First-principles data

Calculations on tetragonal As2 Ni2 Yb1 (I4/mmm) with DFT (PBEsol) yield a ΔEf of -0.76 eV atom⁻¹. Calculations on RhIn2 (P4/mmm) with hybrid DFT (HSE06) (remark: doubtful: it includes the strain energy of another functional's geometry) yield a ΔEf of -0.51 eV atom⁻¹. With PET-MAD-S 1.6 (machine-learned potential), we obtain for triclinic Al1 Cu2 In1 S2 Se2 (P1) a ΔEf of -0.73 eV atom⁻¹. With DFT (r2SCAN), we obtain for rhombohedral Al1 Ir1 Ta3 Zr3 (R3) (m/n superlattice, m = 1, n = 1) a ΔEf of -0.32 eV atom⁻¹. With MACE-MPA-0 (machine-learned potential), we obtain for Mn6CoNi (P-6m2) (1 + 1 superlattice) a ΔEf of -0.02 eV atom⁻¹. With DFT (r2SCAN), we obtain for tetragonal Cd1 P2 Pb1 (I-42d) a ΔEf of 0.02 eV atom⁻¹. With DFT (r2SCAN), we obtain for monoclinic Ba1 Cu2 Ge4 Sr1 (C2/m) (m/n superlattice, m = 2, n = 2) a ΔEf of -0.44 eV atom⁻¹. Calculations on tetragonal In1 Mg1 Pt2 (P4/mmm) with WC (remark: doubtful: it includes the strain energy of another functional's geometry) yield a ΔEf of -0.68 eV atom⁻¹. Calculations on SrCuO2 (Cmcm) with RPA@r²SCAN yield a ΔEf of -1.90 eV atom⁻¹. Calculations on CoRuCuAl2 (P4mm) (1 + 1 superlattice) with DFT (r2SCAN) yield a ΔEf of -0.33 eV atom⁻¹. With DFT (PBEsol), we obtain for tetragonal Al2 C1 Ir2 Ni4 (P4/mmm) a ΔEf of -0.38 eV atom⁻¹. Calculations on orthorhombic Co1 Pt2 W1 (Ama2) with optPBE-vdW (remark: doubtful: it includes the strain energy of another functional's geometry) yield a ΔEf of -0.13 eV atom⁻¹. With PET-OMat-S (machine-learned potential), we obtain for monoclinic Co1 Fe3 Ni1 Pd1 (Pm) a ΔEf of 0.01 eV atom⁻¹. With PET-OMat-S (machine-learned potential), we obtain for trigonal C1 Nb1 Zr1 (P3m1) (m/n superlattice, m = 3, n = 3) a ΔEf of -0.54 eV atom⁻¹. Calculations on orthorhombic Ba2 Nb1 O6 Zr1 (Pmma) (m/n superlattice, m = 2, n = 2) with DFT (PBEsol) yield a ΔEf of -3.17 eV atom⁻¹. With DFT (r2SCAN), we obtain for tetragonal Ir2 Pt2 W1 (P4/m) (m/n superlattice, m = 1, n = 1) a ΔEf of -0.15 eV atom⁻¹. With DFT (r2SCAN), we obtain for AuAlZn (P4/mmm) (2 + 2 superlattice) a ΔEf of -0.32 eV atom⁻¹. Calculations on monoclinic Co1 Hf2 Sb1 (P21/m) with hybrid DFT (HSE06) yield a ΔEf of -0.43 eV atom⁻¹. With MACE-MPA-0 (machine-learned potential), we obtain for ScGaN2 (Pmc21) a ΔEf of -1.06 eV atom⁻¹. Calculations on cubic perovskite SrSiO3 with BEEF-vdW yield a ΔEf of -2.75 eV atom⁻¹. Experiment gives SrSiO3 (C2/c) a formation enthalpy of -1633.9 kJ/mol, or -3.3868 eV/atom (298 K). With DFT (r2SCAN), we obtain for tetragonal Pd1 Pt1 Sc1 Zn1 (I-4m2) a ΔEf of -0.95 eV atom⁻¹. Calculations on gamma′-Cu3Al with DFT (r2SCAN) yield a ΔEf of -0.20 eV atom⁻¹. In experiments on Cu3Al (phase not stated), the formation enthalpy is -16.8 kcal/mol, or -0.182 eV/atom (298 K). Calculations on V2CoNiSi2 (P-3m1) (2 + 2 superlattice) with DFT (r2SCAN) yield a ΔEf of -0.48 eV atom⁻¹. With mBEEF, we obtain for tetragonal YNbO4 (remark: doubtful: it includes the strain energy of another functional's geometry) a ΔEf of -3.51 eV atom⁻¹. Calculations on tetragonal Al6 Fe1 La2 Ru1 (P4/mmm) (m/n superlattice, m = 2, n = 2) with hybrid DFT (HSE06) (remark: doubtful: it includes the strain energy of another functional's geometry) yield a ΔEf of -0.45 eV atom⁻¹. With r²SCAN+D3(BJ), we obtain for tetragonal BiOBr (P4/nmm) a ΔEf of -1.39 eV atom⁻¹. Measurements on it find a formation enthalpy of -297 kJ/mol, or -1.03 eV/atom. Calculations on rhombohedral Pt2 Se6 Ti1 (R-3) with MS-B86bl (remark: doubtful: it includes the strain energy of another functional's geometry) yield a ΔEf of -0.54 eV atom⁻¹. Calculations on monoclinic Ba3 S1 Se1 Te1 (P2/c) (m/n superlattice, m = 2, n = 2) with PET-OMAD-S (machine-learned potential) yield a ΔEf of -1.95 eV atom⁻¹. With vdW-DF-cx, we obtain for tetragonal Ag2 Al2 Cu2 Mn1 Zn1 (P4mm) (m/n superlattice, m = 1, n = 1) (remark: doubtful: it includes the strain energy of another functional's geometry) a ΔEf of -0.09 eV atom⁻¹. With PET-OMat-S (machine-learned potential), we obtain for hexagonal Cu1 Ni1 Si1 Sr1 (P63mc) a ΔEf of -0.39 eV atom⁻¹. With hybrid DFT (HSE06), we obtain for Ta4VW (Pmmm) (1 + 1 superlattice) a ΔEf of -0.02 eV atom⁻¹. Calculations on cubic Cu3 Fe1 S4 (P-43m) with DFT-LDA yield a ΔEf of -0.38 eV atom⁻¹.